First-principles data

| compound | space group | case | functional | result | experiment |
|---|---|---|---|---|---|
| Bi1 W1 | P4/nmm | - | r2SCAN+rVV10 | density 13.34 g/cm³; energy above competing phases 59 meV/atom; cohesive energy 5.41 eV/atom; states at Fermi level 0.44 per eV per atom | - |
| Ga2TaO3 | P21/c | - | r²SCAN | density 7.40 g/cm³; energy above competing phases 123 meV/atom; cohesive energy 5.67 eV/atom; states at Fermi level 0.16 per eV per atom | - |
| C1 O1 Zn4 | P1 | - | r²SCAN | density 5.82 g/cm³; energy above competing phases 84 meV/atom; cohesive energy 3.18 eV/atom; states at Fermi level 0.11 per eV per atom | - |
| Co1 Cr1 P3 Pd1 Sr1 | Pnma | - | r²SCAN | density 5.86 g/cm³; energy above competing phases 123 meV/atom; cohesive energy 4.14 eV/atom; states at Fermi level 0.40 per eV per atom | - |
| N3 Sn1 Sr2 Y1 | P4₂/mcm | - | r²SCAN | density 5.14 g/cm³; energy above competing phases 131 meV/atom; cohesive energy 4.56 eV/atom; states at Fermi level 0.14 per eV per atom | - |
| Mg1 Se5 Si2 | P2₁ | - | r2SCAN+rVV10 | density 3.93 g/cm³; energy above competing phases 37 meV/atom; cohesive energy 3.84 eV/atom | - |
| B1 Co2 Mn1 Ru2 | P6₃/mmc | - | r²SCAN | density 9.47 g/cm³; energy above competing phases 300 meV/atom; cohesive energy 5.14 eV/atom; states at Fermi level 0.78 per eV per atom | - |
| CuVF3 | P3 | - | r2SCAN+U | density 4.62 g/cm³; energy above competing phases 68 meV/atom; states at Fermi level 0.12 per eV per atom | - |
| Al2 La1 V1 | Pmma | - | r²SCAN | density 4.54 g/cm³; energy above competing phases 69 meV/atom; cohesive energy 4.32 eV/atom; states at Fermi level 0.68 per eV per atom | - |
| Rh1 Sb3 Zn3 | Pm | - | r2SCAN+rVV10 | density 7.51 g/cm³; energy above competing phases 87 meV/atom; cohesive energy 2.93 eV/atom; states at Fermi level 0.25 per eV per atom | - |
| Al1 Cu1 La1 | P6̄2m | - | BEEF-vdW | density 5.82 g/cm³; states at Fermi level 0.65 per eV per atom | - |
| Ti3Si | Pm-3n | - | r²SCAN | density 4.58 g/cm³; energy above competing phases 81 meV/atom; cohesive energy 5.13 eV/atom; states at Fermi level 1.12 per eV per atom | - |
| TiRu2P3 | P21/c | no spin | r2SCAN+rVV10 | density 6.87 g/cm³; cohesive energy 5.66 eV/atom; states at Fermi level 0.197 per eV per atom | - |
| Ag3 Sc1 Te5 Zr1 | P2₁/m | - | r²SCAN | density 6.77 g/cm³; energy above competing phases 31 meV/atom; cohesive energy 3.66 eV/atom | - |
| Lu2 O6 Ru1 | Pbca | - | r²SCAN | density 8.32 g/cm³; energy above competing phases 13 meV/atom; cohesive energy 6.13 eV/atom | - |
| Al3 Mn1 N4 | P3m1 | - | r²SCAN | density 3.73 g/cm³; energy above competing phases 89 meV/atom; cohesive energy 5.43 eV/atom; states at Fermi level 0.19 per eV per atom | - |
| tungsten(IV) telluride | P31m | - | r2SCAN+rVV10 | density 9.23 g/cm³; cohesive energy 4.46 eV/atom; states at Fermi level 0.173 per eV per atom | WTe2 (orthorhombic, Pmn21): density 9.43 g/cm³ (298 K) |
| LaBiZnO4 | P212121 | - | r2SCAN+rVV10 | density 7.44 g/cm³; energy above competing phases 48 meV/atom; cohesive energy 5.11 eV/atom | - |
| Ba1 Pt1 S3 | Pnma | - | r²SCAN | density 6.29 g/cm³; energy above competing phases 39 meV/atom; cohesive energy 4.52 eV/atom | - |
| Sc2Ga3N5 | P2/m | - | r²SCAN | density 5.34 g/cm³; energy above competing phases 208 meV/atom; cohesive energy 5.11 eV/atom | - |
| Ag3 Bi3 Ni1 Sc1 | P3m1 | - | r2SCAN+rVV10 | density 9.65 g/cm³; energy above competing phases 46 meV/atom; cohesive energy 3.51 eV/atom; states at Fermi level 0.20 per eV per atom | - |
| Ba1 Mo1 S3 | Pm | - | r²SCAN | density 3.98 g/cm³; energy above competing phases 86 meV/atom; cohesive energy 4.78 eV/atom | - |
| Al1 La1 Mn3 N4 | Pmm2 | - | r²SCAN | density 6.16 g/cm³; energy above competing phases 120 meV/atom; cohesive energy 4.96 eV/atom; states at Fermi level 0.23 per eV per atom | - |
| S7 Te1 | P2₁2₁2₁ | - | r2SCAN+rVV10 | density 2.62 g/cm³; energy above competing phases 34 meV/atom; cohesive energy 2.97 eV/atom | - |
| Cu1 O5 Sc3 | P6̄m2 | - | r²SCAN | density 4.06 g/cm³; energy above competing phases 97 meV/atom; cohesive energy 6.56 eV/atom | - |
| Cu5 Se3 | P4₂/mnm | - | r2SCAN+rVV10 | density 6.97 g/cm³; energy above competing phases 18 meV/atom; cohesive energy 3.75 eV/atom; states at Fermi level 0.73 per eV per atom | - |
| Os3 Ru6 Sb4 Ti7 | R3m | - | r²SCAN | density 10.27 g/cm³; cohesive energy 5.93 eV/atom | - |
| Ag2 Sc1 Sn1 | P6₃/mmc | - | r²SCAN | density 7.71 g/cm³; energy above competing phases 128 meV/atom; cohesive energy 3.50 eV/atom; states at Fermi level 0.51 per eV per atom | - |
| Al2B5 | P6/m | - | r²SCAN | density 3.00 g/cm³; energy above competing phases 105 meV/atom; cohesive energy 5.40 eV/atom; states at Fermi level 0.12 per eV per atom | - |
| Ag3 Al2 La3 | P2₁/m | - | r²SCAN | density 6.53 g/cm³; energy above competing phases 18 meV/atom; states at Fermi level 0.50 per eV per atom | - |
| Au2 Mo1 O6 | P4₂/mnm | - | r²SCAN | density 8.42 g/cm³; energy above competing phases 308 meV/atom; cohesive energy 3.94 eV/atom | - |
| Cu2 Mg1 Mn3 O8 | P4₃32 | - | r2SCAN+U | density 5.16 g/cm³; energy above competing phases 1 meV/atom | - |